{"compound": "NiSnZr half-Heusler", "method": "r2SCANh", "magnetic moment [μB per atom]": 0.00}
{"compound": "CaCu2Si", "space_group": "P6_3/mmc", "method": "DFT (r2SCAN)", "magnetic moment [μB per atom]": 0.00}
{"compound": "Ag16CuHg7O32Si8", "space_group": "P2", "method": "DFT (r2SCAN)", "remark": "the magnetic order is undecided", "magnetic moment [μB per atom]": 0.02}
{"compound": "Cr7Nb6", "space_group": "R-3m", "method": "DFT-PBEsol", "magnetic moment [μB per atom]": 0.00}
{"compound": "F6Li2Pt", "space_group": "P4_2/mnm", "method": "r2SCAN+rVV10", "magnetic moment [μB per atom]": 0.00}
{"compound": "O8Si2V3", "space_group": "P2_1/c", "method": "r2SCAN+rVV10", "remark": "the magnetic order is undecided", "magnetic moment [μB per atom]": 0.54}
{"compound": "ordered NiGe0.75Si0.25", "space_group": "P2_1/m", "method": "DFT (r2SCAN)", "magnetic moment [μB per atom]": 0.00}
{"compound": "Nb2O7Sn2", "space_group": "C2/m", "method": "r2SCANh", "magnetic moment [μB per atom]": 0.00}
{"compound": "S4Sc6Si", "space_group": "Cmcm", "method": "DFT (r2SCAN)", "remark": "the magnetic order is undecided", "magnetic moment [μB per atom]": 0.00}
{"compound": "Ge2S5Sb2", "space_group": "P-3m1", "method": "DFT (r2SCAN)", "magnetic moment [μB per atom]": 0.00}
{"compound": "Mn2VGe", "space_group": "F-43m", "method": "DFT (r2SCAN)", "magnetic moment [μB per atom]": 1.25}
{"compound": "ordered Hg0.5Cd0.5S", "space_group": "P3m1", "method": "r2SCAN+rVV10", "magnetic moment [μB per atom]": 0.00}
{"compound": "LaNiSb", "space_group": "P63/mmc", "method": "DFT (r2SCAN)", "magnetic moment [μB per atom]": 0.00}
{"compound": "CaNi8O16Zn7", "space_group": "R-3m", "method": "r2SCAN+U", "magnetic moment [μB per atom]": 0.00}
{"compound": "Li2FeI4", "space_group": "Pnma", "method": "r2SCAN+rVV10", "magnetic moment [μB per atom]": 0.00}
{"compound": "Ir3Ti4W", "space_group": "I4/mmm", "method": "DFT (r2SCAN)", "magnetic moment [μB per atom]": 0.00}
{"compound": "BaCoNd2O5", "space_group": "Immm", "method": "DFT (r2SCAN)", "remark": "4f moments left out", "magnetic moment [μB per atom]": 0.00}
{"compound": "Cu3Se4V", "space_group": "I-42m", "method": "DFT (r2SCAN)", "magnetic moment [μB per atom]": 0.00}
{"compound": "GeO4Zr", "space_group": "F-43m", "method": "DFT (r2SCAN)", "magnetic moment [μB per atom]": 0.00}
{"compound": "Cr8Cu7MnO32", "space_group": "P-1", "method": "r2SCAN+U", "remark": "the magnetic order is undecided", "magnetic moment [μB per atom]": 0.00}
{"compound": "Mo3NbTa4", "space_group": "Pmmm", "method": "DFT (r2SCAN)", "magnetic moment [μB per atom]": 0.00}
{"compound": "wurtzite BeO", "space_group": "P6_3mc", "method": "HSEsol", "magnetic moment [μB per atom]": 0.00}
{"compound": "Cd8CrHg3Te12", "space_group": "P1", "method": "r2SCAN+rVV10", "remark": "the magnetic order is undecided", "magnetic moment [μB per atom]": 0.17}
{"compound": "CoNiAs", "space_group": "P-62m", "method": "DFT (r2SCAN)", "magnetic moment [μB per atom]": 0.00}